Calculated properties

compound & symmetry & system & functional & V/N [Å3/atom] \\
\hline
Pd3Ni4Ge4Si & I4mm & +2% biaxial strain in the (001) plane & PET-OMat-S (machine-learned potential) & 14.4 \\